Simulation summary

When Cs2LiScBi2 (Ibam) is calculated with r2SCAN+rVV10, the magnitude of the Li quadrupole coupling constant is 0.073 MHz, the Li NQR frequency ν_NQR (highest line) is 0.040 MHz, the principal EFG component Vzz at the Sc site is 2.24 ×10²¹ V/m², the ηQ(Sc) is 0.93, the magnitude of the Sc quadrupole coupling constant is 11.9 MHz and the Sc NQR frequency ν_NQR (highest line) is 2.32 MHz. We ran r²SCAN on LaY2MgCo (P4/mmm) and found that its magnitude of the Co quadrupole coupling constant is 53.9 MHz and its Co NQR frequency ν_NQR (highest line) is 11.6 MHz. When Mn(C3H6O)2(SCN)2 (P-1) is calculated with r2SCAN+rVV10, the magnitude of the Mn quadrupole coupling constant is 64.9 MHz, the Mn NQR frequency ν_NQR (highest line) is 18.9 MHz, the principal EFG component Vzz at the O site is -17.2 ×10²¹ V/m², the ηQ(O) is 0.10, the magnitude of the O quadrupole coupling constant is 10.7 MHz and the O NQR frequency ν_NQR (highest line) is 3.19 MHz. We ran r²SCAN on MgSc2Se3 (Immm) and found that its magnitude of the Sc quadrupole coupling constant is 1.69 MHz and its Sc NQR frequency ν_NQR (highest line) is 0.328 MHz. We ran r²SCAN on Zr2Ni3Ge (P6_3/mmc) and found that its magnitude of the Ni quadrupole coupling constant is 5.46 MHz, its Ni NQR frequency ν_NQR (highest line) is 2.91 MHz, its principal EFG component Vzz at the Ge site is 0.63 ×10²¹ V/m², its ηQ(Ge) is 0.00, its magnitude of the Ge quadrupole coupling constant is 3.00 MHz and its Ge NQR frequency ν_NQR (highest line) is 0.501 MHz. We ran r²SCAN on K4ThMo4O16 (I4_1/a) and found that its magnitude of the Th quadrupole coupling constant is 1988 MHz, its Th NQR frequency ν_NQR (highest line) is 596 MHz, its principal EFG component Vzz at the Mo site is -4.41 ×10²¹ V/m², its ηQ(Mo) is 0.89, its magnitude of the Mo quadrupole coupling constant is 2.35 MHz and its Mo NQR frequency ν_NQR (highest line) is 0.633 MHz. When Cs2PtBr2F4 (I4/mmm) is calculated with r2SCAN+rVV10, the magnitude of the Br quadrupole coupling constant is 414 MHz, the Br NQR frequency ν_NQR (highest line) is 207 MHz, the principal EFG component Vzz at the F site is 21.0 ×10²¹ V/m² and the ηQ(F) is 0.08. When LuPtGa (Pnma) is calculated with r²SCAN, the magnitude of the Ga quadrupole coupling constant is 36.6 MHz and the Ga NQR frequency ν_NQR (highest line) is 18.4 MHz.